Simulation summary

Calculations on the (100) surface plane of monoclinic Cu₂Ga₇Sr₃ (C2/m) (4.6 Å thick) with PBEsol yield an E_vac − EF of 3.31 eV.
With HSEsol, we obtain for the (100) surface plane of Bf-titanium monoboride (8.1 Å thick) an E_vac − EF of 3.86 eV.
With HISS, we obtain for the (100) surface plane of tetragonal AgAl₂Zr₂ (P4/mbm) (13.2 Å thick) (remark: doubtful: the k-mesh, or the interpolation on it, may be too coarse) an E_vac − EF of 3.87 eV.
Calculations on the (11-20) surface of Zr2SbP (P63/mmc) (3.8 Å film) with HSE06 yield an E_vac − EF of 4.59 eV.
Calculations on the (100) surface plane of tetragonal Hf₂NNiZn (P4/nmm) (10.2 Å thick) with HSE06 yield an E_vac − EF of 3.76 eV.
With HSEsol, we obtain for the (110) surface plane of tetragonal Ag₅Al₂ (I4/mmm) (6.5 Å thick) an E_vac − EF of 4.35 eV.
With PBEsol, we obtain for the (100) surface of BaIn2Ga2 (I4/mmm) (4.7 Å film) an E_vac − EF of 3.66 eV.
Calculations on the (110) surface plane of cubic Mo₂NbW (F4̄3m) (9.0 Å thick) with HISS yield an E_vac − EF of 4.68 eV.
Calculations on the (112̄0) surface plane of trigonal Al₂CeGe₂ (P3̄m1) (6.4 Å thick) with optB86b-vdW+SOC yield an E_vac − EF of 3.82 eV.
With TM, we obtain for the (010) surface of ScInAlN3 (C2/c) (4.7 Å film) an E_vac − EF of 4.91 eV.
Calculations on a slab model of the (101) surface of CuInSn (roughly 11 Å in thickness, a {111} face of the cubic parent, outermost indium substituted with palladium) with HSE06 yield an E_vac − EF of 4.41 eV.
Calculations on the (110) surface plane of tetragonal CuFe₂Ni₃ (P4/mmm) (10.5 Å thick) with r2SCAN+rVV10 yield an E_vac − EF of 4.68 eV.